Computed values

Q: What does HSE06-D3(BJ)//r2SCAN+rVV10 give for the reaction Hf* + 4 F* + 3 Htfac(g) → Hf vacancy + HfF(tfac)3(g) + 3 HF(g) (tfac = trifluoroacetylacetonate) at a top Hf atom (originally bonded to 6 F) on HfF4(100) (1.52 nm² cell) (remark: r2SCAN+rVV10 missed its lab check on which materials etch)?
A: The overall reaction energy per atom removed is 2.85 eV.

Q: What does r2SCAN+rVV10 give for the etch reaction PdCl2(s) + THF(g) → PdCl2(THF)(g) of PdCl2 (bulk) (space group Pnnm)?
A: The overall reaction energy per atom removed is 1.68 eV.

Q: What does RPBE//r2SCAN+rVV10 give for the reaction Al* + 3 F* + 3 CH3SH(g) → Al vacancy + Al(SCH3)3(g) + 3 HF(g) at a top Al atom (originally bonded to 6 F) on (01-12) surface of α-AlF3 at its hexacoordinate site (1.92 nm² surface cell) (remark: r2SCAN+rVV10 missed its lab check on which materials etch)?
A: The overall reaction energy per atom removed is 5.54 eV.

Task: estimate the RPBE//r2SCAN+rVV10 result for the reaction Sn* + 4 F* + CO(g) → Sn vacancy + SnF4(CO)(g) at a top Sn atom (originally bonded to 5 O and 1 F) on fluorinated rutile SnO2(110), with 9.3 F per nm² (1.29 nm² cell) (remark: not checked against measurements; sensitive to the slab's thickness).
Answer: overall reaction energy per atom removed 2.58 eV

Task: estimate the r2SCAN+rVV10 result for the etch reaction CdF2(s) + CH3OH(g) → CdF(OCH3)(g) + HF(g) of CdF2 (bulk) (space group Fm-3m).
Answer: overall reaction energy per atom removed 3.70 eV

Q: What does rev-vdW-DF2//r2SCAN+rVV10 give for the etch reaction 1/2 Y2O3(s) + 3 Hdmae(g) → Y(dmae)3(g) + 1.5 H2O(g) (dmae = 2-dimethylaminoethoxide) of Y2O3 (bulk) (space group Ia-3) (remark: only r2SCAN+rVV10 has a lab check's verdict)?
A: The overall reaction energy per atom removed is 0.95 eV.

Q: What does r2SCAN+rVV10 give for the reaction Sn* + 4 F* + 4 SiH4(g) → Sn vacancy + SnH4(g) + 4 SiH3F(g) at a top Sn atom (originally bonded to 6 F) on SnF4(001) (1.65 nm² cell) (remark: this method missed its lab check on which materials etch)?
A: The overall reaction energy per atom removed is 1.49 eV.

Task: estimate the ωB97M-V//r2SCAN+rVV10 result for the etch reaction InF3(s) + Hacnac(g) → InF2(acnac)(g) + HF(g) (acnac = 4-iminopent-2-en-2-olate) of InF3 (bulk) (space group R-3c) (remark: only r2SCAN+rVV10 has a lab check's verdict).
Answer: overall reaction energy per atom removed 2.51 eV

Task: estimate the ωB97M-V//r2SCAN+rVV10 result for the reaction Cu* + Cl* + CF3COOH(g) → Cu vacancy + Cu(CF3COO)(g) + HCl(g) at a top Cu atom (originally bonded to 3 Cl) on (110) CuCl (1.60 nm² surface cell) (remark: r2SCAN+rVV10 missed its lab check on which materials etch; the whole slab distorted, so it may not be the real surface).
Answer: overall reaction energy per atom removed 3.29 eV

Task: estimate the rev-vdW-DF2//r2SCAN+rVV10 result for the reaction Cr* + 3 F* + 3 SiCl4(g) → Cr vacancy + CrCl3(g) + 3 SiFCl3(g) at a top Cr atom (originally bonded to 5 F) on fivefold-coordinated site on CrF3(01-12) (1.27 nm² surface cell) (remark: r2SCAN+rVV10 missed its lab check on which materials etch; includes a rearrangement of the surface; its electronic state is in doubt).
Answer: overall reaction energy per atom removed 3.10 eV

Task: estimate the rev-vdW-DF2//r2SCAN+rVV10 result for the etch reaction PbF2(s) + 2 HNMe2(g) → Pb(NMe2)2(g) + 2 HF(g) of bulk PbF2 (space group Fm-3m) (remark: only r2SCAN+rVV10 has a lab check's verdict).
Answer: overall reaction energy per atom removed 3.94 eV

Task: estimate the HSE06-D3(BJ)//r2SCAN+rVV10 result for the reaction Li* + F* + DME(g) → Li vacancy + LiF(DME)(g) (DME = 1,2-dimethoxyethane) at a top Li atom (originally bonded to 5 F) on (100) LiF (1.18 nm² surface cell) (remark: not checked against measurements).
Answer: overall reaction energy per atom removed 3.04 eV

Task: estimate the rev-vdW-DF2//r2SCAN+rVV10 result for the etch reaction NiO(s) + 2 HCl(g) + PMe3(g) → NiCl2(PMe3)(g) + H2O(g) of NiO (bulk) (space group Fm-3m) (remark: only r2SCAN+rVV10 has a lab check's verdict; a structure isn't fully relaxed; another spin state is close in energy).
Answer: overall reaction energy per atom removed -1.43 eV

Task: estimate the rev-vdW-DF2//r2SCAN+rVV10 result for the etch reaction CuO(s) + 2 HCl(g) + 2 PMe3(g) → CuCl2(PMe3)2(g) + H2O(g) of bulk CuO (space group P21/c) (remark: only r2SCAN+rVV10 has a lab check's verdict; r2SCAN+rVV10 distorts this crystal's cell).
Answer: overall reaction energy per atom removed -2.38 eV

Task: estimate the RPBE//r2SCAN+rVV10 result for the etch reaction HfF4(s) + NH3(g) → HfF3(NH2)(g) + HF(g) of HfF4 (bulk) (space group C2/c) (remark: only r2SCAN+rVV10 has a lab check's verdict).
Answer: overall reaction energy per atom removed 1.67 eV

Task: estimate the HSE06-D3(BJ)//r2SCAN+rVV10 result for the reaction Ga* + 3 F* + 3 iPrOH(g) → Ga vacancy + Ga(OiPr)3(g) + 3 HF(g) at a top Ga atom (originally bonded to 5 F) on GaF3(01-12) at its fivefold site (2.01 nm² cell) (remark: r2SCAN+rVV10 missed its lab check on which materials etch).
Answer: overall reaction energy per atom removed 4.87 eV

Q: What does r2SCAN+rVV10 give for the reaction Zn* + 2 F* + 2 SiBr4(g) → ZnBr2(g) + 2 SiFBr3(g) at the added Zn atom (originally bonded to 5 F) on ZnF2(110) plus one ZnF2 unit (1.65 nm² surface cell) (remark: this method missed its lab check on which materials etch)?
A: The overall reaction energy per atom removed is -0.19 eV.

Task: estimate the RPBE//r2SCAN+rVV10 result for the etch reaction FeF3(s) + 3 HCl(g) → FeCl3(g) + 3 HF(g) of bulk FeF3 (space group R-3c) (remark: only r2SCAN+rVV10 has a lab check's verdict).
Answer: overall reaction energy per atom removed 0.25 eV

Q: What does r2SCAN+rVV10 give for the reaction Mn* + 2 Cl* + 2 N2H4(g) → Mn vacancy + MnCl2(N2H4)2(g) at a top Mn atom (originally bonded to 5 Cl) on (10-14) MnCl2 (1.58 nm² surface cell) (remark: not checked against measurements)?
A: The overall reaction energy per atom removed is 0.43 eV.

Task: estimate the rev-vdW-DF2//r2SCAN+rVV10 result for the etch reaction CuBr(s) + pyridine(g) → CuBr(py)(g) (py = pyridine) of CuBr (bulk) (space group F-43m) (remark: only r2SCAN+rVV10 has a lab check's verdict).
Answer: overall reaction energy per atom removed 0.17 eV

Q: What does RPBE//r2SCAN+rVV10 give for the reaction Hf* + 4 F* + 4 Hacac(g) → Hf vacancy + Hf(acac)4(g) + 4 HF(g) at a top Hf atom (originally bonded to 6 F) on amorphous form of HfOF2 (1.39 nm² surface cell) (remark: r2SCAN+rVV10 missed its lab check on which materials etch; one site of one small amorphous model)?
A: The overall reaction energy per atom removed is 2.65 eV.

Task: estimate the HSE06-D3(BJ)//r2SCAN+rVV10 result for the reaction Zr* + 4 F* + 3 HCOOH(g) → Zr vacancy + ZrF(HCOO)3(g) + 3 HF(g) at a top Zr atom (originally bonded to 6 F; already out on the surface, 6.4 Å from its lattice site) on surface-fluorinated monoclinic ZrO2(-111) (F coverage: 18.0 atoms/nm²) (reconstructed surface, 1.33 nm² cell) (remark: r2SCAN+rVV10 missed its lab check on which materials etch; the surface has many rebuilt forms, and lower ones may exist; the surface is metastable, as it has a lower form).
Answer: overall reaction energy per atom removed 3.06 eV

Task: estimate the r2SCAN+rVV10 result for the reaction Sc* + 3 F* + 2 pyridine(g) → Sc vacancy + ScF3(py)2(g) (py = pyridine) at a top Sc atom (originally bonded to 6 F) on ScF3(100) at its sixfold site (1.62 nm² cell) (remark: not checked against measurements; includes a rearrangement of the surface; the vacancy's form may be peculiar to r2SCAN+rVV10).
Answer: overall reaction energy per atom removed 1.85 eV

Q: What does rev-vdW-DF2//r2SCAN+rVV10 give for the reaction Cu* + 2 Cl* + 2 NH3(g) → Cu vacancy + Cu(NH2)2(g) + 2 HCl(g) at a top Cu atom (originally bonded to 4 Cl) on (001) CuCl2 (1.67 nm² surface cell) (remark: r2SCAN+rVV10 missed its lab check on which materials etch; a lower magnetic state may exist; its electronic state is in doubt)?
A: The overall reaction energy per atom removed is 4.11 eV.